DFT results

m-hafnium dioxide, substitutional aluminum on the hafnium site, total magnetic moment 2 μB for q = +1 and 1 μB for q = 0
functional: r²SCAN
remark: the same atoms are lower as another defect; one charge would lose its carrier to a band; the host itself traps this carrier about as well; this method missed its lab check
(0/+) defect level above the top of the valence band: -0.06 eV
(0/+) defect level below the bottom of the conduction band: 4.64 eV